DFT results

## Pca2₁ Hf₀.₅Zr₀.₅O₂:N (3.12% anion-site substitution, 1.56% of O sites vacant for charge compensation), Hf₁₆Zr₁₆O₆₁N₂ SQS (one configuration), (111) film, in-plane strain -2% biaxial, single domain, long axis labelled 1, polarization axis labelled 3 with its sense taken from the fluorite parent
PBEsol results
remark: not checked against measurements
second-order elastic constant C44: 82 GPa
second-order elastic constant C55: 89 GPa
second-order elastic constant C66: 122 GPa

## ZrO₂ (polar orthorhombic, No. 29) doped with Ge and Ti on 6.25% and 6.25% of the cation sites respectively, zero external stress, one Zr₂₈Ge₂Ti₂O₆₄ SQS supercell, one domain, index 1 for the long axis and 3 for the polar axis, pointing along P relative to fluorite
PBEsol results
remark: not checked against measurements
second-order elastic constant C44: 71 GPa
second-order elastic constant C55: 45 GPa
second-order elastic constant C66: 93 GPa

## Pca2₁ Hf₀.₅Zr₀.₅O₂ with 3.12% Al on cation sites and 1.56% H on anion sites, zero external stress, one Zr₁₆Hf₁₅AlO₆₃H SQS supercell, one domain, index 1 for the long axis and 3 for the polar axis, pointing along P relative to fluorite
r2SCAN+rVV10 results
remark: not checked against measurements
second-order elastic constant C44: 92 GPa
second-order elastic constant C55: 90 GPa
second-order elastic constant C66: 130 GPa

## polar orthorhombic (Pca21) HfO₂ with N on 3.12% of the anion sites and H on 3.12% of the anion sites, stress-free Hf₃₂O₆₀N₂H₂ cell, monodomain, 1 = long axis, 3 = polarization direction with fluorite as the nonpolar reference
HSE06 results
remark: not checked against measurements
second-order elastic constant C44: 93 GPa
second-order elastic constant C55: 89 GPa
second-order elastic constant C66: 129 GPa

## Li-doped polar orthorhombic Hf₀.₅Zr₀.₅O₂ (Pca2₁) with Li on 6.25% of cation sites and charge-compensating vacancies on 4.69% of O sites, zero external stress, one Hf₁₅Zr₁₅Li₂O₆₁ SQS supercell, one domain, index 1 for the long axis and 3 for the polar axis, pointing along P relative to fluorite
HSE06 results
remark: not checked against measurements; the polar phase is strongly distorted
second-order elastic constant C44: 70 GPa
second-order elastic constant C55: 58 GPa
second-order elastic constant C66: 77 GPa

## ferroelectric orthorhombic (Pca2_1) Hf₀.₅Zr₀.₅O₂ with 3.12% uncompensated oxygen vacancies (per O site), Hf₁₆Zr₁₆O₆₂ SQS (one configuration), (001) film, in-plane strain -2% biaxial, single domain, long axis labelled 1, polarization axis labelled 3 with its sense taken from the fluorite parent
PBEsol results
remark: not checked against measurements
second-order elastic constant C44: 88 GPa
second-order elastic constant C55: 98 GPa
second-order elastic constant C66: 144 GPa

## polar orthorhombic (Pca21) Hf0.5Zr0.5O2 with Mg on 6.25% of the cation sites and W on 6.25% of the cation sites, stress-free, one quasi-random Hf14Zr14Mg2W2O64 cell, single domain, axis 1 the long one and 3 along the polarization as counted from fluorite
PBEsol results
remark: not checked against measurements
second-order elastic constant C44: 80 GPa
second-order elastic constant C55: 78 GPa
second-order elastic constant C66: 113 GPa

## HfO₂ (polar orthorhombic, No. 29) doped with Si and Sn on 6.25% and 6.25% of the cation sites respectively, zero external stress, one Hf₂₈Si₂Sn₂O₆₄ SQS supercell, one domain, index 1 for the long axis and 3 for the polar axis, pointing along P relative to fluorite
r2SCAN results
remark: not checked against measurements; the polar phase is strongly distorted
second-order elastic constant C44: 79 GPa
second-order elastic constant C55: 19 GPa
second-order elastic constant C66: 75 GPa

## polar orthorhombic (Pca21) Hf₀.₅Zr₀.₅O₂ with N on 3.12% of the anion sites and F on 3.12% of the anion sites, zero external stress, one Hf₁₆Zr₁₆O₆₀N₂F₂ SQS supercell, one domain, index 1 for the long axis and 3 for the polar axis, pointing along P relative to fluorite
HSE06 results
remark: not checked against measurements
second-order elastic constant C44: 92 GPa
second-order elastic constant C55: 85 GPa
second-order elastic constant C66: 124 GPa

## Li-doped polar orthorhombic HfO₂ (Pca2₁) with Li on 6.25% of cation sites and charge-compensating vacancies on 4.69% of O sites, zero external stress, one Hf₃₀Li₂O₆₁ SQS supercell, one domain, index 1 for the long axis and 3 for the polar axis, pointing along P relative to fluorite
HSE06 results
remark: not checked against measurements
second-order elastic constant C44: 74 GPa
second-order elastic constant C55: 61 GPa
second-order elastic constant C66: 83 GPa

## polar orthorhombic (Pca21) HfO2 with Y on 6.25% of the cation sites, Ce on 3.12% of the cation sites and compensating vacancies on 1.56% of the O sites, stress-free, one quasi-random Hf29Y2CeO63 cell, single domain, axis 1 the long one and 3 along the polarization as counted from fluorite
r2SCAN results
remark: not checked against measurements
second-order elastic constant C44: 87 GPa
second-order elastic constant C55: 80 GPa
second-order elastic constant C66: 116 GPa

## polar orthorhombic (Pca21) Hf0.5Zr0.5O2 with La on 12.5% of the cation sites and F on 6.25% of the anion sites, stress-free, one quasi-random Hf14Zr14La4O60F4 cell, single domain, axis 1 the long one and 3 along the polarization as counted from fluorite
LDA results
remark: not checked against measurements
second-order elastic constant C44: 81 GPa
second-order elastic constant C55: 78 GPa
second-order elastic constant C66: 100 GPa

## polar orthorhombic (Pca21) HfO2 with Al on 3.12% of the cation sites, Sc on 3.12% of the cation sites and compensating vacancies on 1.56% of the O sites, stress-free, one quasi-random Hf30AlScO63 cell, single domain, axis 1 the long one and 3 along the polarization as counted from fluorite
r2SCAN+rVV10 results
remark: not checked against measurements
second-order elastic constant C44: 94 GPa
second-order elastic constant C55: 86 GPa
second-order elastic constant C66: 130 GPa

## Pca21-phase Hf₀.₅Zr₀.₅O₂ with calcium on 3.12% of its cation sites, 1.56% of its O sites vacant to compensate and a further 1.56% vacant without compensation, zero external stress, one Zr₁₆Hf₁₅CaO₆₂ SQS supercell, one domain, index 1 for the long axis and 3 for the polar axis, pointing along P relative to fluorite
PBEsol results
remark: not checked against measurements
second-order elastic constant C44: 78 GPa
second-order elastic constant C55: 78 GPa
second-order elastic constant C66: 113 GPa

## HfO₂ (polar orthorhombic, No. 29) doped with Si and Ti on 6.25% and 6.25% of the cation sites respectively, zero external stress, one Hf₂₈Si₂Ti₂O₆₄ SQS supercell, one domain, index 1 for the long axis and 3 for the polar axis, pointing along P relative to fluorite
r2SCAN+rVV10 results
remark: not checked against measurements; the polar phase is strongly distorted
second-order elastic constant C44: 79 GPa
second-order elastic constant C55: 32 GPa
second-order elastic constant C66: 86 GPa

## polar orthorhombic (Pca21) HfO2 with Y on 12.5% of the cation sites and compensating vacancies on 3.12% of the O sites, (001) film at +2% biaxial strain, one quasi-random Hf28Y4O62 cell, single domain, axis 1 the long one and 3 along the polarization as counted from fluorite
LDA results
remark: not checked against measurements
second-order elastic constant C44: 77 GPa
second-order elastic constant C55: 65 GPa
second-order elastic constant C66: 97 GPa

## Pca2₁ Hf₀.₅Zr₀.₅O₂ with 6.25% Y on cation sites and 3.12% Cl on anion sites, zero external stress, one Hf₁₅Zr₁₅Y₂O₆₂Cl₂ SQS supercell, one domain, index 1 for the long axis and 3 for the polar axis, pointing along P relative to fluorite
HSE06 results
remark: not checked against measurements
second-order elastic constant C44: 87 GPa
second-order elastic constant C55: 78 GPa
second-order elastic constant C66: 115 GPa